When MnIrCoPb in F-43m (on the lattice of MnIrCoGe) is calculated with hybrid DFT (HSE06), the N(E) within ~0.2 eV of E_F is 0.237 states/eV per atom, the spin polarization near the Fermi level is 33.27 %, the G_Hill is 93.55 GPa, the Young's modulus (Voigt–Reuss–Hill average) is 256.1 GPa, the C11 is 382.7 GPa and the C12 is 295.4 GPa.